Computed values

| Formula | Symmetry | Method | Remark | Magnetic moment [μB per atom] |
|---|---|---|---|---|
| OsW2Ta3 | Cmmm | r2SCAN | - | 0.00 |
| ordered Mg0.5Cd0.5Te0.5Se0.5 | R3m | HSEsol | - | 0.00 |
| Fe5Ga3 | Fmm2 | r2SCAN | - | 1.62 |
| Sc5Ge3N | P63/mcm | r2SCAN | - | 0.00 |
| GaMoTiC | P-3m1 | r2SCAN | - | 0.00 |
| PtCuAsSe2 | P2/c | r2SCAN+rVV10 | - | 0.00 |
| Sr3NiZn2 | Pnma | r2SCAN+rVV10 | - | 0.00 |
| ZnEu2Ca | P4/mmm | r2SCAN+rVV10 | - | 0.00 |
| scheelite-type YAsO4 | I41/a | HSE06 | - | 0.00 |
| CuCoZr2Ge2 | P3m1 | r2SCAN+rVV10 | - | 0.00 |
| iron(II) oxide | I4/mmm | r2SCAN+U | - | 0.00 |
| Nd3Au3Sb4 | I-43d | HSE06+D3 | 4f moments left out | 0.00 |
| CuIn8P7F48 | P1 | r2SCAN | - | 0.00 |
| Bi4PbIn4 | I4/m | r2SCAN+rVV10 | - | 0.00 |
| MnPtAsO6 | P-31c | r2SCAN+rVV10 | - | 0.44 |
| RbTl2In2 | I4/mmm | r2SCAN+rVV10 | - | 0.00 |
| Al3CdSb3Te | R3m | r2SCAN+rVV10 | - | 0.00 |
| BeFe4Si2B | I4/mcm | r2SCAN | - | 0.00 |
| Na2In2SiS6 | Cc | r2SCAN | - | 0.00 |
| PdZn15O12S4 | P1 | r2SCAN | the magnetic order is undecided | 0.06 |
| ZnPt5Mg6 | P2/m | r2SCAN | - | 0.00 |
| ordered Mg0.2Hg0.4Cd0.4Se | I-4m2 | r2SCAN+rVV10 | - | 0.00 |
| Os2Zr3Mg | P4/mmm | r2SCAN+rVV10 | - | 0.00 |
| CoYbB5O10 | P21/c | r2SCAN+U | the magnetic order is undecided | 0.00 |